[rigid-ion Morse (force field)] MgZnO2(11-20) slab [P3m1], 8.2 Å thick layer: specific surface energy = 1.27 J m⁻²
[DFT (LDA)] rock-salt ScN(001) slab, 13.4 Å thick layer (remark: doubtful: it includes the strain energy of another functional's geometry): specific surface energy = 1.51 J m⁻²
[DFT (r2SCAN)] Pb5Se4Te(11-20) slab [R-3m], 8.7 Å thick layer (remark: doubtful: it includes the strain energy of another functional's geometry): specific surface energy = 0.32 J m⁻²
[optB88-vdW] B20 RhSn(001) slab, 7.7 Å thick layer (remark: doubtful: it includes the strain energy of another functional's geometry): specific surface energy = 0.92 J m⁻²
[r2SCAN+D3(BJ)] Li3Bi(0001) slab [P63/mmc], 12.8 Å thick layer (remark: doubtful: it includes the strain energy of another functional's geometry): specific surface energy = 0.48 J m⁻²
[DFT (PBEsol)] NaCl-type LuN(001) slab, 14.1 Å thick layer: specific surface energy = 1.32 J m⁻²
[DFT (PBE)] Pt(110) slab [Fm-3m], 12.6 Å thick layer: specific surface energy = 1.87 J m⁻² [experiment: Pt (Fm-3m): mean surface energy 2.28 J/m² (at the melting point)]
[DFT (PBE)] TlBiCl4(010) slab [Cmmm], 20.2 Å thick layer (remark: doubtful: it includes the strain energy of another functional's geometry): specific surface energy = 0.00 J m⁻²
[SCAN] Al2GaAs3 [P3m1], (11-20) surface, 8.0 Å film (remark: doubtful: it includes the strain energy of another functional's geometry): specific surface energy = 0.82 J m⁻²
[PET-OMat-S (machine-learned potential)] ScH2Cl(11-20) slab [P6/mmm], 5.4 Å thick layer: specific surface energy = 0.51 J m⁻²
[DFT (PBEsol)] Sc2Y(11-20) slab [R-3m], 5.0 Å thick layer: specific surface energy = 1.25 J m⁻²
[SevenNet-0 (machine-learned potential)] Co3ZnSi5(11-20) slab [P3m1], 7.6 Å thick layer: specific surface energy = 1.08 J m⁻²
[DFT (PBE)] ScHf5(10-10) slab [P-62m], 9.5 Å thick layer (remark: doubtful: it includes the strain energy of another functional's geometry): specific surface energy = 2.11 J m⁻²
[DFT (PBE)] Ba2SnO4(001) slab [I4/mmm], 13.4 Å thick layer: specific surface energy = 0.46 J m⁻²
[DFT (PBE)] ZrTa2C3(10-10) slab [P-3m1], 5.5 Å thick layer (remark: doubtful: it includes the strain energy of another functional's geometry): specific surface energy = 3.65 J m⁻²
[DFT (PBEsol)] hexagonal ZnTe(10-10) slab [P63mc], 7.4 Å thick layer: specific surface energy = 0.29 J m⁻² [experiment: ZnTe (F-43m): surface energy 0.56 J/m² ((110) face, fracture energy, fracture experiments)]
[DFT (PBEsol)] OsRhAl2(110) slab [Fm-3m], 8.4 Å thick layer: specific surface energy = 2.59 J m⁻²
[PET-OMAD-S (machine-learned potential)] AuAg(11-20) slab [R-3m], 5.8 Å thick layer: specific surface energy = 1.22 J m⁻²
[RPBE] AlIn5As6(010) slab [Cm], 6.4 Å thick layer (remark: doubtful: it includes the strain energy of another functional's geometry): specific surface energy = 0.39 J m⁻²
[PET-OMAD-S (machine-learned potential)] LiAg3 [I4/mmm], (100) surface, 4.0 Å film: specific surface energy = 0.99 J m⁻²
[revPBE] orthorhombic YAlO3(100) slab, 10.7 Å thick layer (remark: doubtful: it includes the strain energy of another functional's geometry): specific surface energy = 1.18 J m⁻²
[MACE-MPA-0 (machine-learned potential)] Ti2N2O(010) slab [Cc], 5.1 Å thick layer: specific surface energy = 1.33 J m⁻²
[MACE-MPA-0 (machine-learned potential)] Pt2Si3(0001) slab [P63/mmc], 12.1 Å thick layer: specific surface energy = 1.31 J m⁻²
[DFT (r2SCAN)] WNbSi4(001) slab [I41/amd], 4.0 Å thick layer (remark: doubtful: it includes the strain energy of another functional's geometry): specific surface energy = 2.32 J m⁻²